Simulation summary

TiSi2 (Fddd), free-standing 1.24 nm thick (111) film, with a the shortest axis and c the longest, 20 atomic layers, both faces Si-terminated and cut 0.28 Å above the next Si layer, 300 K, current along [1-10]; RPBE on rescaled r2SCAN geometries (remark: not checked against measurements; partly reconstructed from the ideal cut); ballistic conductance per unit width for a Fermi level shift of -0.2 eV 7.67 G₀/nm; ballistic conductance per unit width for a Fermi level shift of -0.1 eV 7.60 G₀/nm; ballistic conductance per unit width for a Fermi level shift of +0.1 eV 6.08 G₀/nm; ballistic conductance per unit width for a Fermi level shift of +0.2 eV 5.33 G₀/nm
Cu (Fm-3m), free-standing 0.72 nm thick (100) film, 4 atomic layers, with 7.8 O atoms/nm² adsorbed in an ordered layer on the top face, 300 K, current along [001]; PBEsol on rescaled r2SCAN geometries (remark: not checked against measurements); ballistic electrical conductance per unit transverse length 6.73 G₀/nm; ballistic conductance normalised to cross-sectional area 0.732 ×10¹⁵ S/m²; Sharvin conductance per unit area relative to the bulk value 0.654; σ/σ_bulk (same constant τ) 0.546; fraction of the adsorbate-free film's ballistic conductance along the same lattice direction 0.648
cubic molybdenum (Mo) (No. 229), free-standing (110) nanofilm (thickness 1.12 nm), 5-atomic-layer film with current flowing along [1-1-1] at 300 K; DFT (r2SCAN) (remark: not checked against measurements); ballistic conductance per unit width for a Fermi level shift of -0.2 eV 18.4 G₀/nm; ballistic conductance per unit width for a Fermi level shift of -0.1 eV 18.2 G₀/nm; ballistic conductance per unit width for a Fermi level shift of +0.1 eV 21.2 G₀/nm; ballistic conductance per unit width for a Fermi level shift of +0.2 eV 24.3 G₀/nm
Ru (P63/mmc), free-standing 0.47 nm thick (10-10) film, 4 atomic layers, both faces Ru-terminated and cut 0.78 Å above the next layer, 300 K, current along [0001]; PBEsol + non-self-consistent spin-orbit coupling on rescaled r2SCAN geometries (remark: not checked against measurements); ballistic conductance per unit width for a Fermi level shift of -0.2 eV 9.96 G₀/nm; ballistic conductance per unit width for a Fermi level shift of -0.1 eV 9.32 G₀/nm; ballistic conductance per unit width for a Fermi level shift of +0.1 eV 11.6 G₀/nm; ballistic conductance per unit width for a Fermi level shift of +0.2 eV 9.50 G₀/nm
cubic iridium (Ir) (No. 225), free-standing (110) nanofilm (thickness 0.27 nm), 2-atomic-layer film with current flowing along [1-10] at 300 K; RPBE on rescaled r2SCAN geometries (remark: not checked against measurements); ballistic conductance per unit width for a Fermi level shift of -0.2 eV 5.96 G₀/nm; ballistic conductance per unit width for a Fermi level shift of -0.1 eV 6.13 G₀/nm; ballistic conductance per unit width for a Fermi level shift of +0.1 eV 6.81 G₀/nm; ballistic conductance per unit width for a Fermi level shift of +0.2 eV 7.11 G₀/nm
cubic nickel monoaluminide (NiAl) (No. 221), free-standing (110) nanofilm (thickness 1.82 nm), 9 atomic planes, ordered array of 8.6 H adatoms per nm² on the upper surface, at 300 K, current flow in the [1-10] direction; DFT (r2SCAN) (remark: not checked against measurements); ballistic electrical conductance per unit transverse length 16.8 G₀/nm; ballistic conductance normalised to cross-sectional area 0.714 ×10¹⁵ S/m²; Sharvin conductance per unit area relative to the bulk value 0.694; σ/σ_bulk (same constant τ) 0.551; fraction of the adsorbate-free film's ballistic conductance along the same lattice direction 0.797
cubic elemental rhodium (Rh) (No. 225), free-standing (111) nanofilm (thickness 0.44 nm), 2-atomic-layer film with current flowing along [10-1] at 300 K; PBEsol on rescaled r2SCAN geometries (remark: not checked against measurements; the relaxation wasn't fully converged); ballistic electrical conductance per unit transverse length 12.0 G₀/nm; ballistic conductance normalised to cross-sectional area 2.13 ×10¹⁵ S/m²; Sharvin conductance per unit area relative to the bulk value 0.917; σ/σ_bulk (same constant τ) 0.671
hexagonal molybdenum monophosphide (MoP) (No. 187), free-standing (0001) nanofilm (thickness 0.8 nm), 5 atomic layers, Mo-terminated on both sides, ordered Cl adlayer of 5.5 atoms/nm² on the top surface, T = 300 K, transport along [1-100]; PBEsol on rescaled r2SCAN geometries (remark: not checked against measurements; the adsorbed atoms are so close that they probably repel and overlap); ballistic conductance per unit width for a Fermi level shift of -0.2 eV 8.70 G₀/nm; ballistic conductance per unit width for a Fermi level shift of -0.1 eV 8.13 G₀/nm; ballistic conductance per unit width for a Fermi level shift of +0.1 eV 6.38 G₀/nm; ballistic conductance per unit width for a Fermi level shift of +0.2 eV 6.89 G₀/nm
cubic columbium (Nb) (No. 229), free-standing (110) nanofilm (thickness 2.35 nm), 10-atomic-layer film with current flowing along [001] at 300 K; PBEsol on rescaled r2SCAN geometries (remark: not checked against measurements); ballistic electrical conductance per unit transverse length 51.6 G₀/nm; ballistic conductance normalised to cross-sectional area 1.72 ×10¹⁵ S/m²; Sharvin conductance per unit area relative to the bulk value 0.872; σ/σ_bulk (same constant τ) 0.797
tetragonal copper dialuminide (CuAl2) (No. 140), free-standing (110) nanofilm (thickness 0.57 nm), 5 atomic planes, both surfaces truncated at the Al plane 1.35 Å above the next Al plane, ordered array of 4.9 O adatoms per nm² on the upper surface, current in the [001] direction at 300 K; PBEsol on rescaled r2SCAN geometries (remark: not checked against measurements); ballistic electrical conductance per unit transverse length 3.21 G₀/nm; ballistic conductance normalised to cross-sectional area 0.439 ×10¹⁵ S/m²; Sharvin conductance per unit area relative to the bulk value 0.384; σ/σ_bulk (same constant τ) 0.244; fraction of the adsorbate-free film's ballistic conductance along the same lattice direction 0.467
cubic ruthenium monoaluminide (RuAl) (No. 221), free-standing (100) nanofilm (thickness 1.04 nm), 7 atomic layers, Al-terminated on both sides, ordered H adlayer of 5.6 atoms/nm² on the top surface, T = 300 K, transport along [010]; PBEsol on rescaled r2SCAN geometries (remark: not checked against measurements); ballistic electrical conductance per unit transverse length 10.6 G₀/nm; ballistic conductance normalised to cross-sectional area 0.790 ×10¹⁵ S/m²; Sharvin conductance per unit area relative to the bulk value 0.617; σ/σ_bulk (same constant τ) 0.498; fraction of the adsorbate-free film's ballistic conductance along the same lattice direction 0.980
cubic elemental tantalum (Ta) (No. 229), free-standing (111) nanofilm (thickness 1.15 nm), 12-atomic-layer film with current flowing along [1-21] at 300 K; PBEsol + non-self-consistent spin-orbit coupling on rescaled r2SCAN geometries (remark: not checked against measurements; functionals differ widely on its moments); ballistic conductance per unit width for a Fermi level shift of -0.2 eV 10.2 G₀/nm; ballistic conductance per unit width for a Fermi level shift of -0.1 eV 8.58 G₀/nm; ballistic conductance per unit width for a Fermi level shift of +0.1 eV 6.29 G₀/nm; ballistic conductance per unit width for a Fermi level shift of +0.2 eV 7.10 G₀/nm
cubic scandium trialuminide (Al3Sc) (No. 221), free-standing (111) nanofilm (thickness 4.95 nm), 21-atomic-layer film with current flowing along [1-21] at 300 K; RPBE on rescaled r2SCAN geometries (remark: not checked against measurements); ballistic electrical conductance per unit transverse length 25.2 G₀/nm; ballistic conductance normalised to cross-sectional area 0.389 ×10¹⁵ S/m²; Sharvin conductance per unit area relative to the bulk value 0.700; σ/σ_bulk (same constant τ) 0.530
Ni2Si (Pnma), free-standing 0.7 nm thick (001) film, 12 atomic layers, both faces Ni-terminated and cut 0.64 Å above the next Si layer, 300 K, current along [100]; PBEsol on rescaled r2SCAN geometries (remark: not checked against measurements); ballistic conductance per unit width for a Fermi level shift of -0.2 eV 6.44 G₀/nm; ballistic conductance per unit width for a Fermi level shift of -0.1 eV 6.85 G₀/nm; ballistic conductance per unit width for a Fermi level shift of +0.1 eV 6.23 G₀/nm; ballistic conductance per unit width for a Fermi level shift of +0.2 eV 6.73 G₀/nm
cubic titanium(III) nitride (TiN) (No. 225), free-standing (100) nanofilm (thickness 4.02 nm), 19-atomic-layer film with current flowing along [001] at 300 K; PBEsol on rescaled r2SCAN geometries (remark: not checked against measurements); ballistic electrical conductance per unit transverse length 57.3 G₀/nm; ballistic conductance normalised to cross-sectional area 1.11 ×10¹⁵ S/m²; Sharvin conductance per unit area relative to the bulk value 0.981; σ/σ_bulk (same constant τ) 0.914
cubic cobalt disilicide (CoSi2) (No. 225), free-standing (111) nanofilm (thickness 0.61 nm), conduction along [10-1] at 300 K, slab of 6 atomic layers cleaved to leave Si 0.77 Å above the underlying Co plane on each face, ordered array of 8.2 N adatoms per nm² on the upper face; PBEsol on rescaled r2SCAN geometries (remark: not checked against measurements); ballistic electrical conductance per unit transverse length 5.09 G₀/nm; ballistic conductance normalised to cross-sectional area 0.643 ×10¹⁵ S/m²; Sharvin conductance per unit area relative to the bulk value 0.799; σ/σ_bulk (same constant τ) 0.390; fraction of the adsorbate-free film's ballistic conductance along the same lattice direction 0.610
cubic IrAl (No. 221), free-standing (110) nanofilm (thickness 0.42 nm), 2-atomic-layer film with current flowing along [1-10] at 300 K; DFT (r2SCAN) (remark: not checked against measurements); ballistic conductance per unit width for a Fermi level shift of -0.2 eV 7.14 G₀/nm; ballistic conductance per unit width for a Fermi level shift of -0.1 eV 7.46 G₀/nm; ballistic conductance per unit width for a Fermi level shift of +0.1 eV 7.66 G₀/nm; ballistic conductance per unit width for a Fermi level shift of +0.2 eV 7.21 G₀/nm
cubic ruthenium monosilicide (RuSi) (No. 221), free-standing (110) nanofilm (thickness 0.82 nm), 4-atomic-layer film with current flowing along [1-10] at 300 K; PBEsol on rescaled r2SCAN geometries (remark: not checked against measurements); ballistic electrical conductance per unit transverse length 6.58 G₀/nm; ballistic conductance normalised to cross-sectional area 0.619 ×10¹⁵ S/m²; Sharvin conductance per unit area relative to the bulk value 1.37; σ/σ_bulk (same constant τ) 0.807
CoSi (P213), free-standing 2.41 nm thick (100) film, 44 atomic layers, both faces Co/Si-terminated and cut 0.87 Å above the next Co/Si layer, 300 K, current along the less conductive in-plane <100> axis; PBEsol on rescaled r2SCAN geometries (remark: not checked against measurements; functionals differ widely on its moments); ballistic conductance per unit width for a Fermi level shift of -0.2 eV 7.80 G₀/nm; ballistic conductance per unit width for a Fermi level shift of -0.1 eV 5.36 G₀/nm; ballistic conductance per unit width for a Fermi level shift of +0.1 eV 5.88 G₀/nm; ballistic conductance per unit width for a Fermi level shift of +0.2 eV 5.17 G₀/nm
tetragonal niobium monoarsenide (NbAs) (No. 109), free-standing (001) nanofilm (thickness 2.36 nm), thickness: 16 atomic layers, termination: asymmetric (Nb on top), temperature: 300 K, transport axis: in-plane <100> with the higher conductance; RPBE on rescaled r2SCAN geometries (remark: not checked against measurements); ballistic electrical conductance per unit transverse length 6.81 G₀/nm; ballistic conductance normalised to cross-sectional area 0.222 ×10¹⁵ S/m²; Sharvin conductance per unit area relative to the bulk value 4.15; σ/σ_bulk (same constant τ) 3.01; majority-spin fraction of the ballistic conductance 51 %
cubic rhodium aluminide (RhAl) (No. 221), free-standing (110) nanofilm (thickness 0.63 nm), 3 atomic planes, ordered array of 8 N adatoms per nm² on the upper surface, at 300 K, current flow in the [1-10] direction; DFT (r2SCAN) (remark: not checked against measurements; magnetic here, unlike the bulk, perhaps spuriously; functionals differ widely on its moments; the adsorbed layer is unstable against desorbing as molecules); ballistic electrical conductance per unit transverse length 4.20 G₀/nm; ballistic conductance normalised to cross-sectional area 0.516 ×10¹⁵ S/m²; Sharvin conductance per unit area relative to the bulk value 1.25; σ/σ_bulk (same constant τ) 0.719; majority-spin fraction of the ballistic conductance 38 %; fraction of the adsorbate-free film's ballistic conductance along the same lattice direction 0.794